{"formula": "CsMgBi", "sg": "P63/mmc", "xc": "r2SCAN", "bulk modulus [GPa]": 19}
{"formula": "H2SiCO", "sg": "I4/m", "case": "no spin", "xc": "r²SCAN+rVV10", "density [g/cm³]": 1.94, "cohesive energy [eV/atom]": 5.08}
{"formula": "LiMg₄AlV₄O₁₀", "sg": "C2/m", "xc": "r²SCAN+U", "magnetic moment [μB per atom]": 0.00}
{"formula": "BaCaFe2O5", "sg": "P4/mmm", "xc": "r²SCAN+U", "volume [Å³ per atom]": 12.7}